## CaIrSn3 intermetallic (space group I4mm), (100)-oriented surface, 7.1 Å thick
MVS results
theoretical band gap: 0.0 eV